Q: What does DFT-r2SCAN give for Cs2MgBrCl3 (space group Immm, No. 71)?
A: The formation energy per atom is -2.2 eV/atom.

Q: What does WC give for NbW2Mo (space group Fm-3m, No. 225)?
A: The calculated band gap is 0.0 eV.

Q: What does DFT-PBEsol give for FeCo2Ni2 (space group R-3m)?
A: The mean density of states in a window of roughly ±0.2 eV centred on EF is 0.892 states/eV per atom, the spin polarisation of the electronic states near the Fermi level is -56.03 %, the shear modulus (VRH average) is 108.8 GPa, the polycrystalline Young's modulus (Hill) is 280.7 GPa, the single-crystal elastic constant C11 is 395.4 GPa and the single-crystal elastic constant C12 is 145.7 GPa.

Q: What does DFT-r2SCAN give for an I atom occupying a Cl lattice site in ordered AgCl0.5Br0.5 (space group I-42d, No. 122) (on 1 of 8 sublattice sites)?
A: The energy of substitution is 0.3 eV.